compound  system  method  remark  soft-mode frequency ωs in the a direction [cm⁻¹]  wavenumber of the soft transverse optical phonon polarised along b [cm⁻¹]  ω_soft (E ∥ c) [cm⁻¹]  fraction of the a-axis ionic permittivity due to the soft mode  soft-mode dielectric strength normalised to the sum over all polar phonons (E ∥ b)  fractional soft-mode contribution to ε_ion along c
rutile TiO2 with 1 Be for Ti and 1 W for Ti in 16 formula units  lowest arrangement found, stress-free, space group P1, the ideal rutile cell's axes a ≤ b  PBEsol  the same calculation in r2SCAN+rVV10 missed its lab check; the rutile cell is partly reconstructed; the rutile cell can't hold a distortion that may lower it; the cell is polar, so this may be a frozen ferroelectric's response; undoped rutile TiO2 comes out much too soft  67  77  61  0.10  0.13  0.55
coherent, periodic (110) multilayer of perovskite-phase BaTiO3 and BaZrO3  3 and 1 cation planes in turn, stress-free, space group Pmm2, pseudocubic axes a ≤ b  PBEsol  the same calculation in r2SCAN+rVV10 missed its lab check; the cell is polar, so this may be a frozen ferroelectric's response  81  81  142  0.11  0.11  0.38